With DFT-PBEsol, we obtain for ordered Si0.5Ge2.5N4 (Pm) (-1.5% strain along [010], no Poisson relaxation) a uniaxial stress (tension positive) of -6.716 GPa. With DFT-PBE, we obtain for YNbO4 (P2/c) (-0.75% biaxial strain in the (010) plane) a strain energy of 1.450 meV/atom and a mean in-plane stress (negative in compression) of -2.395 GPa. Calculations on the calcium manganese silicide Ca3Mn4Si4 (I-43m) with DFT-PBE yield a maximum site-projected spin moment of 1.860 μ_B. Calculations on a freestanding sheet of ordered W0.5Mo0.5Se2 with HSE06@PBE yield an ionization potential (IP) of 5.34 eV. Calculations on TaW4GeSi9 (I4mm) (+1% biaxial strain in the (001) plane) with PET-OMAD-S (machine-learned potential) yield a strain energy of 3.692 meV/atom and a mean in-plane stress (negative in compression) of 4.239 GPa. When WTe2 (1T', 6-layer polytype) is measured, the band gap is 0.06 eV (quantum spin Hall monolayer on bilayer graphene/6H-SiC, ARPES). Calculations on 2H-WTe2 (P63/mmc) with GW (G0W0 from PBE) yield a calculated E_g of 1.10 eV. Calculations on SnC8Si (P1) (P1 order with 60% unlike pairs) with DFT-PBEsol yield a calculated E_g of 0.64 eV. With DFT-PBE, we obtain for a sheet of SnGeS2 (+1.5% uniaxial strain in its plane, at right angles to a shortest lattice vector, other dimensions held) an ionization potential (IP) of 4.88 eV.